First-principles data

formula & symmetry & theory & result \\
\hline
CsMgF$_{3}$ & Pm$\bar{3}$m, No. 221 & r²SCAN & formation enthalpy -3.46 eV/atom \\
La$_{3}$CdRh$_{4}$O$_{14}$(110) slab & C2, No. 5 & r²SCAN & surface energy 1.00 J/m² \\